Computed values

intermetallic Ti2Cu (space group I4/mcm)
functional: DFT-PBE
D_calc: 5.64 g/cc
cohesive energy of the solid: 4.71 eV per atom
DOS at EF: 1.68 per eV per atom

iron oxide Fe5O8 (space group P-1)
functional: DFT (r2SCAN)
cell volume per atom: 10 A^3/atom